DFT-r2SCAN gives TcLi₄O₄ [P1̄, #2] a mean electron effective mass of 22.00 electron masses. DFT-r2SCAN gives Al₂Sr₂Ge₃ [C2/m, #12] an elastic constant (C46) of -4.0 GPa. DFT-r2SCAN gives YLa₄N₅ [I4, #79] an electrons per atom (filled shells, La 5d) of 1.6, a band centre from the valence band top (filled shells, La 5d) of -1.69 eV, an electrons per atom (filled shells, La 4f) of 0.2, a band centre from the valence band top (filled shells, La 4f) of -1.14 eV, an electrons per atom (filled shells, Y 4d) of 1.5 and a band centre from the valence band top (filled shells, Y 4d) of -1.58 eV. DFT-r2SCAN gives PtYLa [P4/nmm, #129] a bulk modulus of 65 GPa. r2SCAN+U+rVV10 gives Fe₂Na₃Cl₈ [C2/m, #12] a mean Bader charge (Na) of 0.88 e, a mean Bader charge (Fe) of 1.51 e and a mean Bader charge (Cl) of -0.71 e. DFT-r2SCAN gives weberite-type La3TaO7 [Cmcm] an electron mass (along c) of 0.74 m_e, an electron mass (along a) of 8.9 m_e and an electron mass (along b) of 11 m_e. r2SCAN+rVV10 gives C₁₅H₁₀Cl₂O₂ [P1̄, #2] an electrons per atom (filled shells, Cl 3p) of 5.0 and a band centre from the valence band top (filled shells, Cl 3p) of -3.80 eV. r2SCAN+U gives RhNiNaCl₆ [P3̄1c, #163] a formation energy of -1.18 eV per atom. DFT-r2SCAN predicts that Ir₂RuCr [P4/mmm, #123] has a sizes of spin moments (with spin-orbit coupling, Cr) of 2.35 μB, a sizes of spin moments (with spin-orbit coupling, Ru) of 0.81 μB, a sizes of spin moments (with spin-orbit coupling, Ir) of 0.34 μB and a net spin moment (with spin-orbit coupling) of 0.89 μB per formula unit. DFT-r2SCAN predicts that Zn₂Ru₂Ge [P4/mbm, #127] has a quadrupole coupling size (Zn) of 18.3 MHz, a highest NQR line (Zn) of 4.98 MHz, a field gradient Vzz (Ge) of 26.7 ×10²¹ V/m², a field gradient's asymmetry (Ge) of 0.00, a quadrupole coupling size (Ge) of 127 MHz and a highest NQR line (Ge) of 21.1 MHz. r2SCAN+SOC predicts that BiY₃O₇ [P1̄, #2] has a valence spin splitting of 0.00 meV, a valence spin splitting coefficient α of 0.00 eV Å, a conduction spin splitting of 0.00 meV and a conduction spin splitting coefficient α of 0.00 eV Å. DFT-r2SCAN predicts that δ-WO₃ has a hole mass (at 4° from b) of 1.7 m_e, a hole mass (at 4° from the normal to the bc plane) of 2.8 m_e and a hole mass (along c) of 39 m_e. DFT-r2SCAN predicts that Zr5TaRh6 [C2/m] has an interband ε2 (0.5 eV) of 44, an interband ε2 (0.75 eV) of 40, an interband ε2 (1 eV) of 31, an interband ε2 (1.25 eV) of 26, an interband ε2 (1.5 eV) of 23 and an interband ε2 (2 eV) of 24. DFT-HSE06 predicts that AcSeI [P4/nmm, #129] has a calculated band gap of 3.38 eV. r2SCAN+rVV10 gives CuPbTl₂Cl₆ [I4mm, #107] a states at Fermi level with spin-orbit coupling of 0.15 per eV per atom. DFT-r2SCAN predicts that Sr₂LiNTe [P4/mmm, #123] has a formation energy of -1.17 eV per atom. DFT-r2SCAN gives rock salt NdS a mean Bader charge (Nd) of 1.61 e and a mean Bader charge (S) of -1.61 e. DFT-r2SCAN gives Sc3Mg2 [P4/mmm] a unscreened plasma energy of free electrons of 2.45 eV, a least unscreened plasma energy over polarisations of 1.02 eV, a lowest plasmon of 12.12 eV, a plasmonic quality −ε1/ε2 at 633 nm of 0.03, a sunlight absorbed by an opaque piece of 43 % and a daylight through a 10 nm film of 27 %. DFT-r2SCAN gives PdNiY₂ [P2₁/m, #11] a plasma frequency of 3.58 eV, a rms Fermi velocity of 3.83 ×10⁵ m/s, a resistivity times mean free path of 15.4 ×10⁻¹⁶ Ω m², a lowest plasma frequency of 2.85 eV, a highest plasma frequency of 4.08 eV and a resistivity times mean free path along best axis of 12.4 ×10⁻¹⁶ Ω m². r2SCAN shifted to the HSE06 gap gives KP4N7 [Pnma] a refractive index at 589 nm (along a) of 1.96, a refractive index at 589 nm (along b) of 1.99 and a refractive index at 589 nm (along c) of 1.95. DFT-r2SCAN gives BiTiHfP [P3̄m1, #164] a mean Bader basin volume (Hf) of 14.7 Å³, a mean Bader basin volume (Ti) of 11.0 Å³, a mean Bader basin volume (Bi) of 31.4 Å³ and a mean Bader basin volume (P) of 23.1 Å³. DFT-r2SCAN predicts that Sn₅RhLa [P4/mmm, #123] has a resistivity times mean free path along worst axis of 20.1 ×10⁻¹⁶ Ω m². DFT-r2SCAN predicts that Sc5Cu4Au [P4/mmm] has a mean Bader basin volume (Sc) of 11.5 Å³, a mean Bader basin volume (Cu) of 22.4 Å³ and a mean Bader basin volume (Au) of 27.2 Å³. DFT-r2SCAN gives Ga₃ZrSc [Cmcm, #63] a states at the Fermi level of 0.45 per eV per atom.